ordered Hf0.25Ti0.25Zr0.5O2 (space group I-42m), +1.5% isotropic strain within the (001) plane by r²SCAN → lowest optical phonon frequency at Γ (imaginary shown as negative) 94.82 1/cm, ε_∞ (isotropic average) 5.181, directionally averaged long-wavelength refractive index 2.276, optical birefringence (extraordinary minus ordinary) -0.165
intermetallic PdAgCuIn (space group P3m1) by PET-OMAD-S (machine-learned potential) → lowest optical phonon frequency at Γ (imaginary shown as negative) 64.06 1/cm